DFT results

r²SCAN ΔSCF on r²SCAN+rVV10 geometries predicts that a surface O atom (bonded to 2 Si, and to Hf of the adsorbate; 2.4 Å below the adsorbate-free surface's top heavy atom) beside intact adsorbed Hf(OMe)4 on a-SiO2 (4.1 Si-CH3/nm²) (surface coverage 0.69 nm⁻²) (remark: its lab check passed, but had no case like this; one small patch, and a learned potential made the glass) has a core-level O 1s binding energy (from the vacuum level of the adsorbate-free surface, calibrated to one measured line) of 537.23 eV, a core-level O 1s binding-energy shift (relative to the substrate's own line) of -0.11 eV, an initial-state part of the O 1s shift (relative to the substrate's own line) of 0.28 eV and a final-state (screening) part of the O 1s shift (relative to the substrate's own line) of -0.39 eV.
DFT-r2SCAN gives an O atom (bonded to 2 Ga and 2 Zn; 3.54 Å from the defect) at an O vacancy (charge +2; the missing O was bonded to 2 In, 1 Ga and 1 Zn; nearest metals In at 2.3 Å, Zn at 2.4 Å, In at 2.5 Å, Ga at 2.8 Å and Zn at 3.3 Å) in non-crystalline InGaZnO4 (remark: such values missed their lab check; a learned potential made the glass) a quadrupole coupling C_Q of ¹⁷O of 4.12 MHz and a field-gradient asymmetry η of 0.61.
ωB97M(2) with measured sublimation enthalpies gives the reaction Ru(C2H5)Cp(CO)2(g) + 19/2 O2(g) → Ru(s) + 7 CO2(g) + 2 CO(g) + 5 H2O(g) (remark: the same calculation in ωB97M-V missed its lab check) a reaction enthalpy at 298 K of -39.98 eV.
DFT-HSE06 gives interstitial O neighboring interstitial O (O_i–O_i) in monoclinic HfO2 (space group P2_1/c) (charge state -1, total spin 1/2, approximate point group C1) (remark: this charge is never the stable one) a net spin on all the Hf atoms of -0.04 electrons and a net spin on all the O atoms of 1.04 electrons.
r²SCAN+rVV10//rev-vdW-DF2 predicts that C2H5(ads) on Mo3Si(110) with Si termination (remark: the same calculation in rev-vdW-DF2 missed its lab check) has a formation energy (against CH4(g) and H2(g)) of 0.86 eV.
HSE06 on r²SCAN geometries gives an O atom (bonded to 1 In and 2 Zn; 3.62 Å from the defect) at an O vacancy holding one H (charge -1; as H on metal; the missing O was bonded to 1 In, 1 Ga and 2 Zn; nearest metals In at 1.7 Å, In at 2.1 Å, Zn at 2.2 Å, Ga at 2.7 Å and Zn at 3.2 Å) in amorphous 1:1:2 indium-gallium-zinc oxide (remark: such values missed their lab check; a learned potential made the glass; metals trap two of the electrons, and in HSE06 such forms are almost never as stable as charge +1; includes a lasting rearrangement of the glass) a quadrupole coupling C_Q of ¹⁷O of 5.12 MHz.
r²SCAN+rVV10 gives the band of the rock of CH3 bonded to O (4 modes per cell) at the reacting site after the step Si-H* + Si(nPr)(OMe)3 → Si-Si(nPr)(OMe)2* + MeOH on H-terminated Si(100)-(2×1) (one H per dimer atom) (in-plane cell area of 1.2 nm²) (remark: the product may have lower forms) a harmonic wavenumber (intensity-weighted mean) of 1194 cm-1 and a harmonic wavenumber with D in place of H of 926 cm-1.
DFT-r2SCAN gives an O atom (bonded to 3 In and 1 Zn; 2.26 Å from the defect) at interstitial H (charge -1; as a hydroxyl; nearest metals In at 2.4 Å, In at 2.7 Å, In at 2.7 Å, In at 2.7 Å and In at 2.8 Å) in a-InZnO (In:Zn = 5:1) (remark: not checked against measurements; a learned potential made the glass; it may ionize in a larger cell; metals trap two of the electrons, and in HSE06 such forms are almost never as stable as charge +1; without the cell's charged background, about 0.2 eV higher per unit of positive charge; with the core hole its sign may differ) an initial-state O 1s binding-energy shift (relative to its element's mean in the defect-free film) of -0.47 eV and an initial-state O 1s binding-energy shift (relative to the same atom without the defect) of 0.02 eV.
detailed balance with unit sticking on rev-vdW-DF2 predicts that MoOCl2 adsorbed on Mo(111) (remark: this method missed its lab check on binding energies) has a log10 of the desorption rate constant in s⁻¹ (200 °C) of -50.2, a log10 of the desorption rate constant in s⁻¹ (300 °C) of -38.2 and a log10 of the desorption rate constant in s⁻¹ (400 °C) of -29.7.
RPBE on r²SCAN geometries predicts that vacancy-mediated Co diffusion in Ti-Al compound TiAl3 (space group I4/mmm) (on the Al sublattice, in a pair with one Al vacancy) has a magnetic moment of Co (in the lowest state) of 0.97 μB.
RPBE//rev-vdW-DF2 predicts that the loss of F from Al(N(CH3)2)F* to form Al(N(CH3)2)* and F* on the mixed Al/Rh termination of RhAl(110) has an activation barrier from the adsorbed reactant of 0.83 eV.
DFT-r2SCAN predicts that an O atom (bonded to 2 In and 1 Zn; 3.11 Å from the defect) at interstitial H (charge +1; as a hydroxyl; nearest metals In at 2.5 Å, In at 2.7 Å, Zn at 2.7 Å, In at 2.9 Å and In at 3.1 Å) in amorphous 10:1:1 indium-gallium-zinc oxide (remark: such values missed their lab check; a learned potential made the glass) has a quadrupole coupling C_Q of ¹⁷O of 4.93 MHz and a field-gradient asymmetry η of 0.26.
detailed balance with unit sticking on rev-vdW-DF2 gives CH3CHNH* on Rh(111) (remark: this method missed its lab check on binding energies) a log10 of the desorption rate constant in s⁻¹ (200 °C) of 1.2, a log10 of the desorption rate constant in s⁻¹ (300 °C) of 4.1 and a log10 of the desorption rate constant in s⁻¹ (400 °C) of 6.1.
DFT-r2SCAN predicts that La,Sc-codoped polar orthorhombic (Pca2_1) Hf0.5Zr0.5O2 with La on 3.12% and Sc on 3.12% of the cation sites and compensating vacancies on 1.56% of the O sites (zero stress, one Hf15Zr15LaScO63 special quasirandom structure (SQS)) (remark: not checked against measurements) has a mean optical permittivity of 4.85.